Calculated properties

Al₂BGaP₄ [P3m1, No. 156], (11-20) surface, thickness t = 7.4 Å by DFT (PBEsol) => surface energy 0.62 J/m²
kesterite copper zinc tin sulfide, point defect Ni_Zn, 1 of 4 replaced by HSE06 hybrid DFT => substitution energy 1.12 eV
TaNbCo3Al3 [P4mm], neutral Al vacancy (12-fold site), 32-atom cell, from the pure elements by PET-OMat-S (machine-learned potential) => formation energy 1.95 eV
CoNi₄Pt₃ [C2, No. 5] by HSE06 hybrid DFT => density of states within about 0.4 eV of the Fermi level 0.330 states/eV per atom, spin polarisation near the Fermi level -41.70 %, largest spin moment on one atom 2.383 μB
Al₈Hf₃Sc [Cm, No. 8], point defect Ga_Al (site 2 of 4), 1 of 24 replaced by r2SCAN+SOC => density of states within about 0.4 eV of the Fermi level 0.329 states/eV per atom
Au₅HfZn₄ [P4/mmm, No. 123], (110) surface, thickness t = 8.8 Å by r2SCAN meta-GGA => density of states within about 0.2 eV of the Fermi level 0.394 states/eV per atom
Cu5Ge [Cmmm], (100) surface, 5.5 Å film by DFT (PBEsol) => work function 4.72 eV
O₂Sc₅ [P-1, No. 2], vanadium at the Sc position (site 3 of 3), 1 of 20 replaced by r2SCAN meta-GGA => density of states within about 0.4 eV of the Fermi level 0.915 states/eV per atom